Calculated properties

* ZrN (I4/mmm), neutral Zr vacancy, under +3% of biaxial strain in the (001) plane, 32-atom cell, Zr-rich: DFT (PBE) E$_{f}$ 3.18 eV
* In3GaSe3S (P3m1), neutral In vacancy (next to 1 In and 3 Se), 32-atom cell, from the pure elements: DFT-LDA (remark: doubtful: it includes the strain energy of another functional's geometry) E$_{f}$ 2.98 eV